At the PBE level, tetragonal Cd5 Se4 Te1 in I-4m2, #119 shows a Debye temperature from elastic wave velocities of 175.0 K.

At the PET-OMAD-S (machine-learned potential) level, CsPbICl2 in P4/mmm shows a Debye temperature from elastic wave velocities of 118.6 K.

According to SevenNet-0 (machine-learned potential), monoclinic Nb1 O8 Sc1 Ta1 Y1 in P2, #3 has a Debye temperature from elastic wave velocities of 412.2 K.

At the MACE-MPA-0+D3(BJ) (machine-learned potential) level, monoclinic Se1 Te1 in C2, #5 (remark: doubtful: it relaxed to a cell whose proportions differ from the given one's by over 8%) shows a Debye temperature from elastic wave velocities of 139.7 K.

At the MACE-MPA-0+D3(BJ) (machine-learned potential) level, monoclinic Ge1 Hf2 O8 Sn1 in Pm, #6 shows a Debye temperature from elastic wave velocities of 346.7 K.

At the MACE-MPA-0 (machine-learned potential) level, TiZrSnSiO8 in P-1 shows a Debye temperature from elastic wave velocities of 674.8 K.

At the PET-OMat-S (machine-learned potential) level, InGa4As3Sb2 in Imm2 shows a Debye temperature from elastic wave velocities of 258.3 K.

According to SevenNet-l3i5+D3(BJ) (machine-learned potential), rhombohedral La2 O6 Sc1 Y1 in R3, #146 has a Debye temperature from elastic wave velocities of 429.1 K.

According to SevenNet-0 (machine-learned potential), rhombohedral Bi1 Ga1 In2 O6 in R3, #146 has a Debye temperature from elastic wave velocities of 357.7 K.

At the PBE level, orthorhombic Li1 Na3 O2 in Ibam, #72 shows a Debye temperature from elastic wave velocities of 310.4 K.

At the rSCAN level, zincblende SiGe shows a Debye temperature from elastic wave velocities of 477.7 K.

According to PET-OMat-S (machine-learned potential), rhombohedral Co6 Ni1 Pd1 Si8 in R3, #146 has a Debye temperature from elastic wave velocities of 548.0 K.

According to PBE, orthorhombic Ba1 Hf1 O6 Sr1 Ti1 in Pmmm, #47 has a Debye temperature from elastic wave velocities of 537.1 K.

At the MACE-MPA-0 (machine-learned potential) level, tetragonal Hg1 Te2 Zn1 in P-4m2, #115 shows a Debye temperature from elastic wave velocities of 162.9 K.

At the PBEsol level, monoclinic Pd1 Pt1 S2 Se2 in P21/c, #14 shows a Debye temperature from elastic wave velocities of 208.0 K.

At the PET-OMat-S (machine-learned potential) level, In2AlN3 in Cm shows a Debye temperature from elastic wave velocities of 475.0 K.

At the MACE-MPA-0 (machine-learned potential) level, rhombohedral Al1 Bi1 Ga1 O6 Sc1 in R3, #146 shows a Debye temperature from elastic wave velocities of 475.0 K.

At the SevenNet-0 (machine-learned potential) level, monoclinic Co1 Pt3 Si4 in P21/m, #11 shows a Debye temperature from elastic wave velocities of 248.5 K.

According to SevenNet-l3i5 (machine-learned potential), ScAlInGaO6 in R3 has a Debye temperature from elastic wave velocities of 583.9 K.

At the SevenNet-l3i5 (machine-learned potential) level, monoclinic Ag3 Au2 In2 Pd3 in Pm, #6 shows a Debye temperature from elastic wave velocities of 184.2 K.

According to PBEsol, Hg3ZnS2Te2 in Cm has a Debye temperature from elastic wave velocities of 166.3 K.

According to SevenNet-0 (machine-learned potential), TaNb2VO8 in C222 (remark: doubtful: it relaxed to a cell whose proportions differ from the given one's by over 8%) has a Debye temperature from elastic wave velocities of 284.1 K.

At the MACE-MPA-0 (machine-learned potential) level, cubic Bi1 K2 Nb1 O6 in Fm-3m, #225 shows a Debye temperature from elastic wave velocities of 531.9 K.

According to PBEsol, cubic Br3 Cl1 Na4 in Pm-3m, #221 has a Debye temperature from elastic wave velocities of 232.7 K.